With r2SCAN ΔSCF on r2SCAN+rVV10 geometries, we obtain for a Si atom (in SiH2; bonded to 2 H, and to 3 O of the surface) of reacted SiH2Cl2 (split into SiH2 (on O) and 2 × Cl (on Al)) on pristine α-Al2O3(0001) (surface coverage 0.73 nm⁻²) (remark: not checked against measurements; other products may be lower) a core-level Si 2p3/2 binding-energy shift (relative to Si bonded to 2 H and 2 Cl in gaseous SiH2Cl2) of -2.27 eV, an initial-state part of the Si 2p3/2 shift (relative to Si bonded to 2 H and 2 Cl in gaseous SiH2Cl2) of -1.14 eV and a final-state (screening) part of the Si 2p3/2 shift (relative to Si bonded to 2 H and 2 Cl in gaseous SiH2Cl2) of -1.13 eV. With r2SCAN ΔSCF on r2SCAN+rVV10 geometries, we obtain for a Si atom (in ClH2Si; bonded to 2 H and Cl, and to O of the surface) of the adsorbed product of the step O-SiMe3* + SiH2Cl2 → O-SiH2Cl* + SiMe3Cl (earlier: SiMe3(NMe2) binds at O-H and loses NMe2 as HNMe2) on α-cristobalite SiO2(101) surface with 4.9 single silanol groups per nm² (surface coverage 0.61 nm⁻²) (remark: not checked against measurements; the product may have lower forms) a core-level Si 2p3/2 binding-energy shift (relative to Si bonded to 2 H and 2 Cl in gaseous SiH2Cl2) of -0.55 eV, an initial-state part of the Si 2p3/2 shift (relative to Si bonded to 2 H and 2 Cl in gaseous SiH2Cl2) of -0.02 eV and a final-state (screening) part of the Si 2p3/2 shift (relative to Si bonded to 2 H and 2 Cl in gaseous SiH2Cl2) of -0.53 eV. Calculations on a Si atom (in C3H9Si; bonded to 3 C, and to 3 Ru of the surface) of reacted SiHMe3 (split into C3H9Si (on Ru) and H (on Ru)) on uncovered (0001) face of ruthenium (surface coverage 0.99 nm⁻²) with PBEsol ΔSCF on r2SCAN+rVV10 geometries (remark: not checked against measurements; other products may be lower) yield a core-level Si 2p3/2 binding-energy shift (relative to Si bonded to H and 3 C in gaseous SiHMe3, after adding the adsorbate-free surface's work function) of -1.12 eV. Calculations on a Si atom (in H8NSi3; bonded to 3 H and N; one of 2 alike) of reacted trisilylamine (split into H8NSi3 (on O) and H (on Ga)) on a-InGaZnO4 (6.9 OH/nm²) (surface coverage 0.86 nm⁻²) with PBEsol ΔSCF on r2SCAN+rVV10 geometries (remark: not checked against measurements; one small patch, and a learned potential made the glass; the surface is metastable, as it has a lower form; other products may be lower) yield a core-level Si 2p3/2 binding-energy shift (relative to Si bonded to 3 H and N in gaseous SiH3(NSi2H6)) of -1.26 eV. Calculations on a Si atom (in ClSi; bonded to Cl, and to Ni and 2 Si of the surface) of reacted SiCl2 (split into ClSi (on Ni and Si) and Cl (on Si)) on bare NiSi(010), in the setting Pnma, whose b is the shortest axis (coverage 0.89 per nm²) with PBEsol ΔSCF on r2SCAN+rVV10 geometries (remark: not checked against measurements; the thin slab distorts; the surface is metastable, as it has a lower form; other products may be lower) yield a core-level Si 2p3/2 binding-energy shift (relative to Si bonded to 2 Cl in gaseous SiCl2, after adding the adsorbate-free surface's work function) of -4.60 eV. Calculations on a Si atom (bonded to 3 H, and to 3 Cu of the surface) of intact adsorbed SiH3 on uncovered (111) face of copper (surface coverage 1.14 nm⁻²) with PBEsol ΔSCF on r2SCAN+rVV10 geometries (remark: not checked against measurements) yield a core-level Si 2p3/2 binding-energy shift (relative to Si bonded to 4 H in gaseous SiH4, after adding the adsorbate-free surface's work function) of -2.54 eV. Calculations on a Si atom (in SiH3; bonded to 3 H, and to N of the surface) of the adsorbed product of the step N-H* + Si2H6 → N-SiH3* + SiH4 on β-Si3N4 (0001) facet functionalized with NH2 at 6.0/nm² and NH at 6.0/nm² (surface coverage 0.67 nm⁻²) with r2SCAN ΔSCF on r2SCAN+rVV10 geometries (remark: not checked against measurements; the product may have lower forms) yield a core-level Si 2p3/2 binding-energy shift (relative to Si bonded to 3 H and Si in gaseous Si2H6) of -1.39 eV, an initial-state part of the Si 2p3/2 shift (relative to Si bonded to 3 H and Si in gaseous Si2H6) of -0.54 eV and a final-state (screening) part of the Si 2p3/2 shift (relative to Si bonded to 3 H and Si in gaseous Si2H6) of -0.85 eV. Calculations on a Si atom (in C3H10NSi; bonded to N and 3 C) of reacted SiMe3(NHSiMe3) (split into C3H9Si (on O) and C3H10NSi (on Zr)) on bare m-ZrO2(-111) surface (surface coverage 0.75 nm⁻²) with HSE06 ΔSCF on r2SCAN+rVV10 geometries (remark: not checked against measurements; other products may be lower) yield a core-level Si 2p3/2 binding-energy shift (relative to Si bonded to N and 3 C in gaseous SiMe3(NHSiMe3)) of -0.63 eV. With HSE06 ΔSCF on r2SCAN+rVV10 geometries, we obtain for a Si atom (in C6H16NSi; bonded to 2 H and N, and to O of the surface) of reacted SiH3(NiPr2) (split into C6H16NSi (on O) and H (on Hf)) on bare m-HfO2(-111) surface (surface coverage 0.76 nm⁻²) (remark: not checked against measurements; other products may be lower) a core-level Si 2p3/2 binding-energy shift (relative to Si bonded to 3 H and N in gaseous SiH3(NiPr2)) of 0.26 eV. With HSE06 ΔSCF on r2SCAN+rVV10 geometries, we obtain for a Si atom (in C3H9Si; bonded to 3 C, and to O of the surface) of the adsorbed product of the step SiMe3(NMe2) → SiMe3* + NMe2* on bare (010) β-Ga2O3 (surface coverage 0.73 nm⁻²) (remark: not checked against measurements; the surface is metastable, as it has a lower form; the product may have lower forms) a core-level Si 2p3/2 binding-energy shift (relative to Si bonded to N and 3 C in gaseous SiMe3(NMe2)) of 1.08 eV. Calculations on a Si atom (in Cl3Si; bonded to 3 Cl, and to O of the surface) of reacted SiCl4 (split into Cl3Si (on O) and Cl (on Zn)) on hydroxylated wurtzite ZnO(0001), with 5.6 bridging OH per nm² (coverage 0.92 per nm²) with r2SCAN ΔSCF on r2SCAN+rVV10 geometries (remark: not checked against measurements; the slab has an unscreened polarization field; other products may be lower) yield a core-level Si 2p3/2 binding-energy shift (relative to Si bonded to 4 Cl in gaseous SiCl4) of -3.72 eV, an initial-state part of the Si 2p3/2 shift (relative to Si bonded to 4 Cl in gaseous SiCl4) of -2.67 eV and a final-state (screening) part of the Si 2p3/2 shift (relative to Si bonded to 4 Cl in gaseous SiCl4) of -1.05 eV. Calculations on a Si atom (bonded to 4 F, and to O of the surface) of intact adsorbed SiF4 on p(2×1)-O/Mo(110) (0.5 ML, threefold hollow) (surface coverage 0.89 nm⁻²) with PBEsol ΔSCF on r2SCAN+rVV10 geometries (remark: not checked against measurements; partly dissociated, with a bond stretched by over 18%; at best metastable, as a reacted form is lower) yield a core-level Si 2p3/2 binding-energy shift (relative to Si bonded to 4 F in gaseous SiF4, after adding the adsorbate-free surface's work function) of -3.33 eV. Calculations on a Si atom (in ClSi; bonded to Cl, and to 2 Ru of the surface) of reacted SiH2Cl2 (split into ClSi (on Ru), 2 × H (on Ru) and Cl (on Al and Ru)) on bare RuAl(110) (coverage 1.00 per nm²) with PBEsol ΔSCF on r2SCAN+rVV10 geometries (remark: not checked against measurements; other products may be lower) yield a core-level Si 2p3/2 binding-energy shift (relative to Si bonded to 2 H and 2 Cl in gaseous SiH2Cl2, after adding the adsorbate-free surface's work function) of -4.04 eV. Calculations on a Si atom (bonded to N and 3 C; one of 2 alike) of intact adsorbed SiMe3(NHSiMe3) on uncovered (110) face of tungsten (surface coverage 0.88 nm⁻²) with r2SCAN ΔSCF on r2SCAN+rVV10 geometries (remark: not checked against measurements; at best metastable, as a reacted form is lower) yield a core-level Si 2p3/2 binding-energy shift (relative to Si bonded to N and 3 C in gaseous SiMe3(NHSiMe3), after adding the adsorbate-free surface's work function) of 0.20 eV, an initial-state part of the Si 2p3/2 shift (relative to Si bonded to N and 3 C in gaseous SiMe3(NHSiMe3), after adding the adsorbate-free surface's work function) of 2.05 eV and a final-state (screening) part of the Si 2p3/2 shift (relative to Si bonded to N and 3 C in gaseous SiMe3(NHSiMe3), after adding the adsorbate-free surface's work function) of -1.85 eV. With PBEsol ΔSCF on r2SCAN+rVV10 geometries, we obtain for a Si atom (in ClH2Si; bonded to 2 H and Cl, and to As of the surface) of reacted SiH2Cl2 (split into ClH2Si (on As) and Cl (on Ga)) on bare GaAs (110) substrate (surface coverage 0.74 nm⁻²) (remark: not checked against measurements; other products may be lower) a core-level Si 2p3/2 binding-energy shift (relative to Si bonded to 2 H and 2 Cl in gaseous SiH2Cl2) of -2.48 eV. With PBEsol ΔSCF on r2SCAN+rVV10 geometries, we obtain for a Si atom (bonded to 3 H and N, and to N of the surface) of intact adsorbed SiH3(NiPr2) on bare TiN (100) substrate (surface coverage 0.86 nm⁻²) (remark: not checked against measurements) a core-level Si 2p3/2 binding-energy shift (relative to Si bonded to 3 H and N in gaseous SiH3(NiPr2), after adding the adsorbate-free surface's work function) of -2.00 eV. With RPBE ΔSCF on r2SCAN+rVV10 geometries, we obtain for a Si atom (in Cl2Si; bonded to 2 Cl, and to O and Ir of the surface) of reacted SiHCl3 (split into Cl2Si (on Ir and O), H (on O) and Cl (on Ir)) on Ir(111), with a quarter layer of O in fcc hollows (2×2) (coverage 0.98 per nm²) (remark: not checked against measurements; other products may be lower) a core-level Si 2p3/2 binding-energy shift (relative to Si bonded to H and 3 Cl in gaseous SiHCl3, after adding the adsorbate-free surface's work function) of -2.51 eV. With r2SCAN ΔSCF on r2SCAN+rVV10 geometries, we obtain for a Si atom (in C2H7Si; bonded to H and 2 C, and to N of the surface) of reacted SiHMe3 (split into C2H7Si (on Al and N) and CH3 (on Al)) on bare AlN (10-10) substrate (surface coverage 1.08 nm⁻²) (remark: not checked against measurements; other products may be lower) a core-level Si 2p3/2 binding-energy shift (relative to Si bonded to H and 3 C in gaseous SiHMe3) of 0.16 eV, an initial-state part of the Si 2p3/2 shift (relative to Si bonded to H and 3 C in gaseous SiHMe3) of 1.64 eV and a final-state (screening) part of the Si 2p3/2 shift (relative to Si bonded to H and 3 C in gaseous SiHMe3) of -1.48 eV. Calculations on a Si atom (bonded to 3 H and N, and to Si and Ti of the surface) of intact adsorbed trisilylamine on pristine (001) facet of C54-type TiSi2 (surface coverage 0.64 nm⁻²) with RPBE ΔSCF on r2SCAN+rVV10 geometries (remark: not checked against measurements; the thin slab distorts; the surface is metastable, as it has a lower form; at best metastable, as a reacted form is lower; a bond of the surface opens) yield a core-level Si 2p3/2 binding-energy shift (relative to Si bonded to 3 H and N in gaseous SiH3(NSi2H6), after adding the adsorbate-free surface's work function) of -2.84 eV. Calculations on a Si atom (bonded to F and 3 C) of intact adsorbed SiMe3F on bare NiAl (110) substrate (surface coverage 1.08 nm⁻²) with PBEsol ΔSCF on r2SCAN+rVV10 geometries (remark: not checked against measurements; the hole is probably overscreened in this small cell) yield a core-level Si 2p3/2 binding-energy shift (relative to Si bonded to F and 3 C in gaseous SiMe3F, after adding the adsorbate-free surface's work function) of -0.16 eV. With PBEsol ΔSCF on r2SCAN+rVV10 geometries, we obtain for a Si atom (in C3H9Si; bonded to 3 C, and to Si of the surface) of the adsorbed product of the step SiMe3(NMe2) → SiMe3* + NMe2* on bare Si(100), with buckled dimers (p(2×2)) (coverage 0.85 per nm²) (remark: not checked against measurements; the product may have lower forms) a core-level Si 2p3/2 binding-energy shift (relative to Si bonded to N and 3 C in gaseous SiMe3(NMe2)) of -0.93 eV. Calculations on a Si atom (bonded to 2 H and 2 N, and to Co of the surface) of intact adsorbed SiH2(NMe2)2 on bare CoSi2(111), ending in a Si-Co-Si trilayer (coverage 0.91 per nm²) with PBEsol ΔSCF on r2SCAN+rVV10 geometries (remark: not checked against measurements; partly dissociated, with a bond stretched by over 18%) yield a core-level Si 2p3/2 binding-energy shift (relative to Si bonded to 2 H and 2 N in gaseous SiH2(NMe2)2, after adding the adsorbate-free surface's work function) of -1.12 eV. Calculations on a Si atom (bonded to N and 3 C) of intact adsorbed SiMe3(NMe2) on uncovered (111) face of aluminum (surface coverage 0.91 nm⁻²) with PBEsol ΔSCF on r2SCAN+rVV10 geometries (remark: not checked against measurements; the hole is probably overscreened in this small cell) yield a core-level Si 2p3/2 binding-energy shift (relative to Si bonded to N and 3 C in gaseous SiMe3(NMe2), after adding the adsorbate-free surface's work function) of 0.08 eV. With PBEsol ΔSCF on r2SCAN+rVV10 geometries, we obtain for a Si atom (bonded to 4 Cl, and to O of the surface) of intact adsorbed SiCl4 on bare MgO (100) substrate (surface coverage 0.71 nm⁻²) (remark: not checked against measurements; a bond of the surface opens) a core-level Si 2p3/2 binding-energy shift (relative to Si bonded to 4 Cl in gaseous SiCl4) of -2.26 eV.